DFT results

With r2SCAN on HSE06 geometries, we obtain for Tc on Ti's site in rutile TiO2 (P42/mnm) (charge 0, spin 3/2, about D2h symmetry, nucleus: Ti with 6 O at 1.92 to 1.99 Å, 3.57 Å from the atom with the most spin, mean of 4 alike) (remark: not checked against measurements) a ⁴⁷Ti quadrupolar coupling constant of -16.0 MHz. With HSE06, we obtain for a carbon antisite on the silicon site next to a titanium dopant on a silicon site in 4H-SiC (No. 186) (4H polytype, charge -1, spin 1/2, on the quasi-cubic site of Si and the quasi-cubic site of Si, about C1 symmetry, nucleus: Ti with 4 C at 2.05 to 2.10 Å, part of the defect and with the most spin) (remark: not checked against measurements) a ⁴⁷Ti quadrupolar coupling constant of 28.5 MHz and a quadrupolar asymmetry parameter ηQ of 0.53.